Computed values

- 4H-SiC in P6_3mc, point defect Fe_{i}, 4H polytype, neutral, 2 unpaired electrons, averaged over directions: r2SCAN + T-matrix and Boltzmann transport (remark: this method missed its lab check; leaves out scattering by the defect's spin or reorientation; rough, as an atom is too loosely held to be harmonic) lattice thermal conductivity at 300 K (1e17 defects/cm³) 425 W/(m K), lattice thermal conductivity at 300 K (1e18 defects/cm³) 401 W/(m K), lattice thermal conductivity at 300 K (1e19 defects/cm³) 299 W/(m K), lattice thermal conductivity at 300 K (1e20 defects/cm³) 147 W/(m K)
- Σ11 [1-10](332) symmetrical tilt grain boundary in fcc silver: r²SCAN (remark: not checked against measurements) work of separation to the crystal's plain, relaxed faces 1.53 J/m², work of cleaving the perfect crystal on the boundary's planes 1.97 J/m²
- gaseous Rh(OAc), name: (acetato)rhodium: binary-encounter-Bethe (BEB) theory on Hartree-Fock orbitals with an ωB97M-V threshold (remark: not checked against measurements; Hartree-Fock's electronic state may differ from DFT's) total electron-impact ionization cross section at 70 eV 12.9 Å², total electron-impact ionization cross section at 100 eV 13.0 Å², total electron-impact ionization cross section at 200 eV 11.0 Å², total electron-impact ionization cross section at 500 eV 6.76 Å², total electron-impact ionization cross section at 1000 eV 4.18 Å²
- the aqueous reaction HF + H4O7Si4 (SMILES O[Si]12O[SiH]3O[SiH](O[SiH](O3)O1)O2) → H3FO6Si4 (SMILES F[Si]12O[SiH]3O[SiH](O[SiH](O3)O1)O2) + H2O, undissociated molecules at 1 mol/L in pure water, no explicit solvent: ωB97M-V/SMD//B3LYP-D4 (remark: checked against only a few measurements; the continuum hydrates HF too weakly) Gibbs energy of reaction at 25 °C -17.4 kJ/mol, electronic energy of reaction -26.4 kJ/mol
- amorphous In-Ga-Zn-O (In:Ga:Zn = 2:2:1), O atom (of a hydroxyl; neighbours In at 2.17 Å (which has 6 O), In at 2.26 Å (5 O), In at 2.46 Å (6 O); H at 0.988 Å; 0.99 Å from the defect) at interstitial H (charge -1; as a hydroxyl; nearest metals Zn at 2.5 Å, In at 2.6 Å, In at 2.6 Å, Zn at 2.9 Å and Ga at 3.0 Å): LAK ΔSCF on r2SCAN geometries (remark: a learned potential made the glass; metals trap two of the electrons, and in HSE06 such forms are almost never as stable as charge +1; includes a lasting rearrangement of the glass; without the cell's charged background, about 0.2 eV higher per unit of positive charge) core-level O 1s binding-energy shift (relative to its element's mean in the defect-free film) 0.94 eV
- solid InF3 in R-3c, etch reaction InF3(s) + 2 HBr(g) → InFBr2(g) + 2 HF(g): r2SCAN+rVV10 overall reaction energy per atom removed 1.95 eV
- HN(CH3)2 adsorbed on Si-terminated TaSi2(10-12): RPBE//rev-vdW-DF2 (remark: the same calculation in rev-vdW-DF2 missed its lab check on binding energies) harmonic free energy of adsorption at 10 Pa (200 °C) 0.80 eV, harmonic free energy of adsorption at 10 Pa (300 °C) 1.04 eV, harmonic free energy of adsorption at 10 Pa (400 °C) 1.29 eV
- the gas-phase dissociative ionization e⁻ + PH2(SiMe3) → PH2 + SiMe3⁺ + 2 e⁻: ωB97M-V//ωB97X-D3(BJ) (remark: not checked against measurements) thermochemical threshold energy at 0 K 9.34 eV
- Si3N4 on Si(001), Si atom (bonded to 1 H at 1.48 Å and 3 Si at 2.31 to 2.33 Å; bonded to the added H; 5.4 Å into the Si from the interface) at a Si vacancy with added 2 H (charge 0; 4.3 Å into the Si from the interface) in a stack: HSE06 ΔSCF (remark: atoms' shifts narrowly missed their lab check; one small model of the interface; the frozen core made Si's shifts 12% too large in test molecules) core-level Si 2p binding-energy shift (relative to the same atom without the defect) -0.13 eV
- asymmetric 40.5° grain boundary (5 -14 3)/(-5 -13 6) (Σ23) in bcc Nb: r²SCAN (remark: may depend on the cell's size) excess volume per area 0.17 Å, shortest Nb-Nb distance 2.53 Å
- Au2Pb in Fd-3m, r2SCAN structure: LAK + Boltzmann transport with a constant relaxation time (remark: the same calculation in r2SCAN missed its lab check on Hall coefficients for a constant mean free path) ordinary weak-field Hall coefficient at 295 K (negative if electron-like) -3.44 ×10⁻¹⁰ m³/C
- alpha-Al2O3 in R-3c, nearest-neighbor C_{Al}–V_{Al} pair, charge 0, spin 1, about C1 symmetry, nucleus: O with 3 Al at 1.87 to 1.99 Å, with the most spin: r2SCAN on HSE06 geometries (remark: the ground state is unsure) quadrupole coupling eQVzz/h of ¹⁷O -10.7 MHz, net spin on the atom (in its Voronoi cell) 0.686 electrons
- gaseous XeF, name: xenon monofluoride: binary-encounter-Bethe (BEB) theory on Hartree-Fock orbitals with an ωB97M-V threshold (remark: not checked against measurements; its ionization threshold is unsure) total electron-impact ionization cross section at 100 eV 5.51 Å², total electron-impact ionization cross section at 200 eV 4.36 Å², total electron-impact ionization cross section at 500 eV 2.58 Å², total electron-impact ionization cross section at 1000 eV 1.57 Å²
- monoclinic HfO2 in P2_1/c, point defect Rh_{Hf}, net spin 2 μB at charge +1 and 1 μB at charge 0: HISS (remark: the spin is unsure; such values missed their lab check) vertical emission energy if radiative (electron capture at charge +1) 4.53 eV, vertical photoionization energy (electron release from charge 0) 6.37 eV
- Re on Mo's site in free-standing monolayer MoSi2N4: rev-vdW-DF2 (remark: a shallow level, mostly set by the cell's size; depends on the cell's size; such values missed their lab check) transition level above valence band (+1/0) 1.32 eV, transition level below conduction band (+1/0) 0.45 eV, transition level relative to the vacuum level (+1/0) -4.26 eV
- CO on Mo/N-terminated β-Mo2N(001): rev-vdW-DF2 (remark: this method missed its lab check on binding energies) harmonic free energy of adsorption at 10 Pa (200 °C) -0.86 eV, harmonic free energy of adsorption at 10 Pa (300 °C) -0.61 eV, harmonic free energy of adsorption at 10 Pa (400 °C) -0.37 eV
- MeSO3H adsorbed on amorphous Si2N2O with 1.7 NH2, 3.4 OH and 3.4 NH per nm², coverage 0.85 per nm², intact: ωB97M-V//r2SCAN+rVV10 (remark: not checked against measurements; one small patch, and a learned potential made the glass; the surface is metastable, as it has a lower form; at best metastable, as a reacted form is lower in r2SCAN+rVV10) adsorption energy (negative if bound) -1.13 eV
- cubic Mo in Im-3m, substitutional Fe on the Mo site at the maximum of the generalized stacking fault energy (GSFE) curve for 1/2[11-1] slip on the (112) plane: r²SCAN magnetic moment of Fe (on the site nearest the fault plane) 2.69 μB, magnetic moment of Fe (far from the fault) 2.88 μB
- the gas-phase dissociative electron attachment e⁻ + WF(OH) → WF⁻ + OH: B2GP-PLYP-D3(BJ)//ωB97X-D3(BJ) (remark: not checked against measurements; a ground state's spin is unsure) thermochemical threshold energy at 0 K 4.35 eV
- vacancy of Se beside a vacancy of Se in free-standing monolayer PdSe2 (pentagonal): HSE most stable charge with Fermi level in mid gap 0.00 e, highest stable charge 1 e, lowest stable charge -1 e
- a single Cu adatom at an A step (with a square microfacet) of Co(0001): r2SCAN+rVV10 (remark: this method missed its lab check on barriers) hopping barrier on the upper terrace 0.076 eV, hopping barrier along the step's foot 0.239 eV, barrier for descending the step by a hop, from its upper edge 0.651 eV, Ehrlich-Schwoebel barrier by a hop (descent saddle less terrace saddle) 0.605 eV, barrier for descending the step by exchange, from its upper edge 0.369 eV, Ehrlich-Schwoebel barrier by exchange (descent saddle less terrace saddle) 0.323 eV
- near-interface H_i at the GaN(0001)/Al2O3 interface, 4.6 Å into the amorphous Al2O3 from interface 2, the N face, (000-1), of GaN against Al2O3, bonded to 1 O at charge +1, bonded to 1 Al at charge -1: TASK (remark: one site in one model; its depth differs with its charge; the same calculation in HSE06 missed its lab check) transition level above valence band of GaN (+1/-1) 2.20 eV
- amorphous Y2Si2O7, reaction Si-O + H2O → Si-OH + H-O of one molecule with one Si-O bond, at one 1.64 Å bond picked as typical, with the attacked Si bonded to 4 O, and the leaving O to 1 Si and 2 Y at angles of 97° and 124° to the bond: r2SCAN+rVV10 (remark: barely checked against measurements; a learned potential made the glass; other bonds change too; probably about 0.2 eV too low, to judge by coupled cluster on molecules; the search is unsure in glasses with a metal; the highest of 2 saddles; a higher saddle may lie on the way) transition-state energy (relative to the free gas and the empty glass) 1.50 eV
- addition reaction WOF4 + HCl → W(OH)ClF4 in the gas phase: ωB97M-V//ωB97X-D3(BJ) (remark: not checked against measurements) activation enthalpy at 298 K (from separated reactants, singlet path) 82.8 kJ/mol